First-principles data

Be2SnPbAs4 (I-4) by HSE06 => theoretical band gap 0.60 eV
Ti3NiS6 (R-3), +1.6% biaxial strain in the (0001) plane by AM05 => theoretical band gap 0.00 eV [lab value: unstrained Ni0.3333TiS2 (alloy): band gap = 0 eV (a metal, no gap)]
Ca2Ni4AgSb3 (P-4m2, no. 115) by MS1 => theoretical band gap 0.00 eV
yttrium oxyiodide (R-3m, no. 166), (0001) in-plane biaxial strain of -1.2% by HSE06+D3(BJ) => theoretical band gap 3.09 eV
Ca2HfTiO6 (I4/m, no. 87) by evGW0@r2SCAN => theoretical band gap 5.25 eV
TiTaO4 (I-4m2, no. 119) by LDA => theoretical band gap 0.00 eV
TeAsBr (C2/m, no. 12), cell parameters taken from TeAsI by GW (G₀W₀@PBE) => theoretical band gap 1.09 eV
ZrCoNiZn (F222, no. 22) by WC => theoretical band gap 0.00 eV
HRhS2 (Pmn2_1, no. 31) by r2SCAN+rVV10 => theoretical band gap 0.53 eV
PdPb3P4 (I-42m, no. 121) by HSE06 => theoretical band gap 0.00 eV
SbAs3S4Te2 (Cm, no. 8) by r²SCAN => theoretical band gap 0.63 eV
lanthanum arsenate (I4_1/amd, no. 141), (001) in-plane biaxial strain of -2% by HSEsol => theoretical band gap 5.98 eV